C interstitial near the interface of SiO2 on the (0001) and (000-1) faces of 4H-SiC, model 3, 3.6 Å into the 4H-SiC from interface 2, the C face, (000-1), of 4H-SiC against SiO2, bonded to 1 C + 3 Si at charge +2, bonded to 1 C + 3 Si at charge -2 by HSE06 (remark: one site in one model; shallow levels aren't counted; includes a wider rearrangement of the stack; its depth differs with its charge) -> stable charge with the Fermi level at the VBM of 4H-SiC 2 e, stable charge with the Fermi level at the CBM of 4H-SiC -2 e